Calculated properties

| Formula | Space group | Case | Functional | Result |
|---|---|---|---|---|
| WSSe | - | Br substituting for Se in a sheet, 1 in 12 | LDA | computed widest gap near the Fermi level 1.532 eV; computed gap between filled and empty levels 0.000 eV |
| MnFe2NiB2 | No. 42 | Mn-site Cu (Cu(Mn)), 1 of 6 replaced | SevenNet-0 (machine-learned potential) | substitution energy 0.70 eV |